First-principles data

Q: What does hybrid DFT (HSE06) give for ordered GeSSe0.5Te0.5 (P3m1)?
A: The calculated energy gap is 0.00 eV.

Task: estimate the r2SCAN50 result for CdSn4S2Se3 (R3m).
Answer: calculated energy gap 2.94 eV

Task: estimate the hybrid DFT (HSE06) result for ordered Ba0.25Ca0.75S (Cmmm) (strained +3% in shear between [001] and [100]).
Answer: calculated energy gap 3.17 eV

Q: What does DFT (r2SCAN) give for ordered AlP0.25As0.75 (Pmm2) ([001] axis strained uniaxially by -1.5%)?
A: The calculated energy gap is 1.67 eV.

Q: What does hybrid DFT (HSE06) give for Rb3BrI2 (P-3m1) (lattice fixed to that of K3BrI2)?
A: The calculated energy gap is 5.05 eV.

Task: estimate the HSEsol result for Pd3In (Pm-3m) ([110] axis strained uniaxially by +0.8%).
Answer: calculated energy gap 0.00 eV

Q: What does optB86b-vdW give for TiSSe (P21/m)?
A: The calculated energy gap is 0.00 eV.

Task: estimate the DFT (LDA) result for In3AsSb2 (P3m1) (lattice fixed to that of In3PSb2).
Answer: calculated energy gap 0.00 eV

Q: What does hybrid DFT (HSE06) give for CuGaZn (P4/nmm) (lattice fixed to that of CuGaAl)?
A: The calculated energy gap is 0.00 eV.

Q: What does hybrid DFT (HSE06) give for BaPd2Zn2 (Fmmm)?
A: The calculated energy gap is 0.00 eV.

Q: What does DFT-PBEsol give for Ta3C2As (P63/mmc)?
A: The calculated energy gap is 0.00 eV.

Task: estimate the hybrid DFT (HSE06) result for In5AlP6 (P-4m2).
Answer: calculated energy gap 1.72 eV

Q: What does hybrid DFT (HSE06) give for ordered MnS0.75Se0.25 (Cm) (lattice fixed to that of Cd4S3Se)?
A: The calculated energy gap is 1.77 eV.

Q: What does hybrid DFT (HSE06) give for Rb2Na2HfTe4 (C222) (lattice fixed to that of Cs2Na2HfTe4)?
A: The calculated energy gap is 2.81 eV.

Task: estimate the DFT-PBEsol result for PrMn2SiGe (Cmcm).
Answer: calculated energy gap 0.00 eV

Task: estimate the hybrid DFT (HSE06) result for V2IrC (R-3m).
Answer: calculated energy gap 0.00 eV